Simulation summary

With HSE06 (partly with r2SCAN force constants) + T-matrix, we obtain for F_N in BN (F4̄3m) (defect charge +1, spin magnetic moment 1 μB) (remark: not checked against measurements; the defect's scattering is probably a little low; a weak resonance can come from the cell's size; leaves out scattering by the defect's spin or reorientation; from a small supercell, whose images affect the defect strongly; rough, as an atom is too loosely held to be harmonic; rough, as its distortion may be an artifact of one k-point) a resonant phonon-scattering frequency of 2.2 THz.

Calculations on the band of the bend of GeH bonded to Ge and two Si (2 modes per cell) at the reacting site after the step SiH2Cl2(g) → SiHCl2* + H* (at two bonded surface atoms (bare Ge and bare Ge)) on otherwise H-covered Si(110) (1.3 nm² cell) with rev-vdW-DF2 (remark: the product may have lower forms) yield a harmonic wavenumber (intensity-weighted mean) of 557 cm-1.